At the r²SCAN level, CrB-type vanadium monoboride (space group Cmcm) (uniaxial [010] strain of -2.4%, laterally clamped) (remark: without LO-TO splitting) shows a highest phonon wavenumber at q = 0 (without LO–TO splitting) of 799 cm^-1. At the SOGGA level, Ba3Se2Te (space group P-3m1) shows a bulk modulus B of 38 GPa. According to PBEsol+D3(BJ), AgLi2LaP2 (space group P-3m1) (+3% uniaxial strain along [0001]) has an atomic volume of 17.0 Å³ per atom. According to vdW-DF3-opt1, trigonal RhAg (space group P-3m1) has an electronic density of states near the Fermi level (within about 0.2 eV) of 1.125 states/eV per atom and a mean Fermi speed of 3.355 10⁵ m/s. According to LDA, tetragonal Ti4PdAg3 (space group P4/mmm) (remark: doubtful: it includes the strain energy of another functional's geometry) has a ΔEf of -0.11 eV/atom. According to HSE06, tetragonal MgNiO2 (space group I41/amd) (remark: not the ground state) has a largest on-site spin moment of 1.749 Bohr magnetons. According to SCAN, orthorhombic ordered SnSe0.5Te0.5 (space group Pmm2) has a ΔEf of -0.28 eV/atom. At the MACE-MPA-0 (machine-learned potential) level, Ti4IrRh (space group P4/mmm) shows an atomic volume of 15.3 Å³ per atom. At the r2SCAN+rVV10 level, Sn4O (space group Pm-3m) shows an atomic volume of 22.9 Å³ per atom. At the rVV10 level, hexagonal ordered Ti0.75Zr0.25C (space group P-6m2) shows an electronic density of states near the Fermi level (within about 0.2 eV) of 0.152 states/eV per atom. At the GGA-PBEsol level, NbVCo10 (space group C2/m) (remark: doubtful) shows an atomic volume of 10.9 Å³ per atom. At the GGA-PBEsol level, triclinic Fe2AsPTe2 (space group P-1) shows a bulk modulus B of 136 GPa. According to r²SCAN, cubic La4C3 (space group I-43d) (remark: without LO-TO splitting) has a highest phonon wavenumber at q = 0 (without LO–TO splitting) of 454 cm^-1. According to r²SCAN, Fr3CsBr4I4 (space group Amm2) has a hole effective mass (harmonic mean over directions) of 0.779 m₀. At the HSE06+D3 level, orthorhombic bromine chloride (space group Cmcm) shows a distance from Cl to its farthest first-shell neighbor of 2.372 angstrom. At the GGA-PBEsol level, orthorhombic ordered Sc0.5In0.5N (space group Pmma) shows a polycrystalline shear wave velocity of 3.238 km/s and a θD^el of 449.6 K.